When Co on C's site in 4H-SiC in P63mc (4H polytype, quasi-cubic (k) C site, charge +1, Co relaxed off the site, like an interstitial beside a vacancy, no free-carrier scattering, 1e20 defects/cm³, averaged over directions) is calculated with r²SCAN + T-matrix and Boltzmann transport (remark: this method missed its lab check on dopants that give free carriers), the lattice thermal conductivity at 300 K with defect scattering from the mass difference only is 228 W m-1 K-1.